Calculated properties

According to DFT (PBEsol), the (100) surface of orthorhombic CdSnO3 (11.2 Å thick film) has an E_vac − E_CBM of 5.54 eV. At the TASK level, the (010) surface of RbK2SnSb3 in Cm, no. 8 (8.6 Å thick film) shows an E_vac − E_CBM of 2.93 eV. According to DFT (LDA), a nanosheet of PdPS in Pbcn, no. 60 (2L) has an E_vac − E_CBM of 4.83 eV. At the HSE12s level, the (100) surface of Cd4HgTe5 in I-4m2 (9.2 Å film) shows an E_vac − E_CBM of 3.80 eV.